| Crystal | Case | Method | Remark | Result |
|---|---|---|---|---|
| Si dangling bond (backed by two O and one Si) with added Br near the interface of SiO2 on Si(110) | 1.4 Å into the amorphous SiO2 from interface 1 | DFT (r2SCAN) | one site in one model; the site was built around H, so may be tight; a lower structure may be missing; not checked against measurements | binding energy (positive if bound) relative to a free Br atom (charge 0 before and after) 3.34 eV; binding energy (positive if bound) relative to a free Br atom (Fermi level at the VBM of Si) 3.05 eV; binding energy (positive if bound) relative to a free Br atom (Fermi level at mid-gap of Si) 3.34 eV; binding energy (positive if bound) relative to a free Br atom (Fermi level at the CBM of Si) 3.34 eV |
| germanium dangling bond back-bonded to three O atoms with an Br atom added, near the interface of GeO2 on germanium(001) | 3.6 Å into the amorphous GeO2 from interface 2 | DFT (r2SCAN) | one site in one model; a nearby site is lower; a lower state of another sort isn't counted; the site was built around H, so may be tight; a lower structure may be missing; not checked against measurements | binding energy (positive if bound) relative to a free Br atom (charge 0 before and after) 2.76 eV; binding energy (positive if bound) relative to a free Br atom (Fermi level at the VBM of Ge) 2.76 eV; binding energy (positive if bound) relative to a free Br atom (Fermi level at mid-gap of Ge) 2.76 eV; binding energy (positive if bound) relative to a free Br atom (Fermi level at the CBM of Ge) 2.76 eV |